ferroelectric CsH2PO4, -2.4% biaxial strain in the (001) plane / GGA-PBEsol / lowest optical phonon at the zone centre (negative if imaginary): 35.86 cm⁻¹ / mean electronic relative permittivity: 2.481 / long-wavelength refractive index (mean over directions): 1.575; vs measured: unstrained CsH2PO4 (P21/m): refractive index 1.508 (at 589 nm, least principal value, optical microscopy)
Y2Sc2InN5 in R3m, rhombohedral / PET-OMat-S+D3(BJ) (machine-learned potential) / lowest optical phonon at the zone centre (negative if imaginary): 86.52 cm⁻¹
HfSeO5 in Pnma, orthorhombic / SevenNet-l3i5 (machine-learned potential) / lowest optical phonon at the zone centre (negative if imaginary): -57.74 cm⁻¹
ordered Sc0.5Al0.5N in P4/mmm, tetragonal, at 6 GPa / SevenNet-0 (machine-learned potential) / lowest optical phonon at the zone centre (negative if imaginary): -122.1 cm⁻¹
Fe2Pt3Ni3 in P-4m2, tetragonal / PET-OMat-S (machine-learned potential) / lowest optical phonon at the zone centre (negative if imaginary): 90.08 cm⁻¹
2H delafossite CuGaO2 / PBEsol+D4 / lowest optical phonon at the zone centre (negative if imaginary): 50.46 cm⁻¹ / mean electronic relative permittivity: 6.072 / long-wavelength refractive index (mean over directions): 2.464
SrBaHfTiO6 in P4/mmm, tetragonal / MACE-MPA-0 (machine-learned potential) / lowest optical phonon at the zone centre (negative if imaginary): -252.5 cm⁻¹
Sn5ZnO6 in Cm, monoclinic / MACE-MPA-0 (machine-learned potential) / lowest optical phonon at the zone centre (negative if imaginary): 36.51 cm⁻¹
In3PAsSb in P3m1 / PET-OMat-S (machine-learned potential) / lowest optical phonon at the zone centre (negative if imaginary): 30.28 cm⁻¹
Li2HfWO6 in R3 / GGA-PBE / lowest optical phonon at the zone centre (negative if imaginary): 139.5 cm⁻¹
ordered Mg0.2Zn0.8S in R3m, rhombohedral, -1.5% biaxial strain in the (0001) plane / r²SCAN / lowest optical phonon at the zone centre (negative if imaginary): 43.87 cm⁻¹ / mean electronic relative permittivity: 5.066 / long-wavelength refractive index (mean over directions): 2.251 / birefringence (extraordinary less ordinary index): 0.006
InAlBN3 in P3m1, trigonal / MACE-MPA-0 (machine-learned potential) / lowest optical phonon at the zone centre (negative if imaginary): 99.24 cm⁻¹
CdCuO2 in P-4m2 / GGA-PBE / lowest optical phonon at the zone centre (negative if imaginary): 138.2 cm⁻¹
In2PAs in P3m1, +3% biaxial strain in the (0001) plane, other dimensions held / GFN1-xTB (tight binding) / lowest optical phonon at the zone centre (negative if imaginary): 23.71 cm⁻¹
BaCu2S2 in I4/mmm, tetragonal, +2% uniaxial strain along [100], other dimensions held / PBE+D3 / lowest optical phonon at the zone centre (negative if imaginary): 69.45 cm⁻¹
NaReO4 in I41/amd / GGA-PBEsol / lowest optical phonon at the zone centre (negative if imaginary): -58.49 cm⁻¹ / mean electronic relative permittivity: 2.515 / long-wavelength refractive index (mean over directions): 1.586 / birefringence (extraordinary less ordinary index): 0.016
LiOH in P4/nmm, tetragonal, -1.6% uniaxial strain along [110] / PBEsol+D3(BJ)-ATM / lowest optical phonon at the zone centre (negative if imaginary): 262.1 cm⁻¹ / mean electronic relative permittivity: 2.427 / long-wavelength refractive index (mean over directions): 1.558; vs measured: unstrained LiOH (P4/nmm): refractive index 1.464
skutterudite IrSb3, -2.4% uniaxial strain along [111] / r²SCAN / lowest optical phonon at the zone centre (negative if imaginary): 85.14 cm⁻¹
Sr2CaO3 in P-3m1, trigonal, +2.4% biaxial strain in the (0001) plane, other dimensions held / SevenNet-0 (machine-learned potential) / lowest optical phonon at the zone centre (negative if imaginary): 84.28 cm⁻¹
TaMoC2 in P4/mmm / AM05 / lowest optical phonon at the zone centre (negative if imaginary): 142.6 cm⁻¹
tetragonal LaOF in P4/nmm, tetragonal, -3.6% uniaxial strain along [110] / GGA-PBEsol / lowest optical phonon at the zone centre (negative if imaginary): 121.4 cm⁻¹ / mean electronic relative permittivity: 3.664 / long-wavelength refractive index (mean over directions): 1.914
ordered HgS0.5Se0.5 in R-3m, rhombohedral / GGA-PBE / lowest optical phonon at the zone centre (negative if imaginary): -108.6 cm⁻¹
TiSi in Cmmm, orthorhombic, +3% biaxial strain in the (001) plane / r²SCAN / lowest optical phonon at the zone centre (negative if imaginary): 137.2 cm⁻¹
L10 FeNi / SevenNet-l3i5 (machine-learned potential) / lowest optical phonon at the zone centre (negative if imaginary): 186.7 cm⁻¹